Calculated properties

## underdense amorphous InGaZnO4 of density 5.24 g/cm³, In atom (neighbours O at 2.01, 2.08, 2.09 and 2.11 Å; nearest metal Zn at 3.02 Å; 3.68 Å from the defect) at interstitial H (charge 0; as H on metal; nearest metals Zn at 1.8 Å, Ga at 3.1 Å, Zn at 3.2 Å, In at 3.2 Å and In at 3.3 Å)
LAK on r²SCAN geometries results
remark: a learned potential made the glass; this form is never the stable one in HSE06
s-channel spin population in the atom's projector augmented-wave sphere: 0.000 electrons
np↑ − np↓ within the atomic PAW sphere: 0.000 electrons
l = 2 spin population in the atom's PAW augmentation sphere: 0.000 electrons